Computed values

Cs3Sc(AsO4)2 (P-3m1) | NEVPT2 | position of the Cr³⁺ ⁴T_2 absorption band 1.56 eV | Cr(III) ⁴T1(F) vertical excitation energy 2.46 eV
ScSnSbO6 (P312) | NEVPT2 | position of the Cr³⁺ ⁴T_2 absorption band 1.45 eV | Cr(III) ⁴T1(F) vertical excitation energy 2.32 eV
SrLaAlO4 (Cmcm) | NEVPT2 | position of the Cr³⁺ ⁴T_2 absorption band 2.40 eV | Cr(III) ⁴T1(F) vertical excitation energy 3.49 eV
Ba2ScO2(BO3) (Ima2) | NEVPT2 | position of the Cr³⁺ ⁴T_2 absorption band 1.82 eV | Cr(III) ⁴T1(F) vertical excitation energy 2.82 eV
AlAsO4 (Pnma), ion: Cr3+, site: Al | NEVPT2 | position of the Cr³⁺ ⁴T_2 absorption band 2.00 eV | Cr(III) ⁴T1(F) vertical excitation energy 3.16 eV
In2Ge3Te3O18 (P-3c1) | NEVPT2 | position of the Cr³⁺ ⁴T_2 absorption band 1.41 eV | Cr(III) ⁴T1(F) vertical excitation energy 2.27 eV
InVO4 (Cmcm) | NEVPT2 | position of the Cr³⁺ ⁴T_2 absorption band 1.81 eV | Cr(III) ⁴T1(F) vertical excitation energy 2.84 eV
olivine-type LiInSiO4 | NEVPT2 | position of the Cr³⁺ ⁴T_2 absorption band 1.71 eV | Cr(III) ⁴T1(F) vertical excitation energy 2.71 eV
ScGeSbO6 (P-31c) | NEVPT2 | position of the Cr³⁺ ⁴T_2 absorption band 1.48 eV | Cr(III) ⁴T1(F) vertical excitation energy 2.36 eV
Ba2Sc2O5 (Ima2) | NEVPT2 | position of the Cr³⁺ ⁴T_2 absorption band 1.72 eV | Cr(III) ⁴T1(F) vertical excitation energy 2.73 eV
Cs6LaSc(AsO4)4 (P2/c) | NEVPT2 | position of the Cr³⁺ ⁴T_2 absorption band 1.49 eV | Cr(III) ⁴T1(F) vertical excitation energy 2.38 eV